Simulation summary

Crystal & Symmetry & Case & Functional & Result \\
\hline
Zr4W4Al3Ga & No. 38 & at the lattice parameters of Zr4Nb4Al3Ga & SOGGA11 & average DOS within approximately ±0.4 eV of the Fermi level 0.604 states/eV per atom \\
CoGe2 & Cmce & +1.8% shear strain between [001] and [100] & HSE & average DOS within approximately ±0.4 eV of the Fermi level 0.262 states/eV per atom; E_strain 0.991 meV/atom; stress in shear 1.271 GPa \\